Simulation summary

| formula | system | theory | remark | segregation energy relative to a substitutional site in bulk Mo (negative = favorable segregation) [eV] |
|---|---|---|---|---|
| Pt at the bcc Mo Σ13 (431)[-111] symmetric tilt boundary | most compressed Mo substitutional site, solute coverage 1/1.01 nm⁻² | DFT (r2SCAN) | this method missed its lab check | -1.05 |